Ir2Si (Fm-3m, No. 225) | vdW-DF3-opt1 | N(E) within ~0.2 eV of EF 0.824 states/eV per atom | ⟨vF⟩ 6.539 10⁵ m/s | shear modulus (VRH average) 68.49 GPa | E_Hill 189.2 GPa | elastic stiffness coefficient c11 453.8 GPa | elastic stiffness coefficient c12 170.5 GPa